DFT results

* LiBaCuF6 in P312: r2SCAN+U (remark: the magnetic order is undecided) magnetic moment 0.00 μ_B/atom
* YbPtGaAl in Pnma: DFT-r2SCAN magnetic moment 0.00 μ_B/atom
* NbCoSi in P$\bar{6}$2m, #189: DFT-r2SCAN magnetic moment 0.00 μ_B/atom
* BeSe in P6$_3$mc, #186: HSE06+D3 magnetic moment 0.00 μ_B/atom